Simulation summary

We ran DFT-PBE on Si2GeO6 (space group C2, monoclinic) (-0.75% [100] uniaxial strain) (remark: doubtful) and found that its shortest Ge nearest-neighbour distance is 1.751 Å and its longest Ge–neighbour distance in the first coordination sphere is 1.754 Å.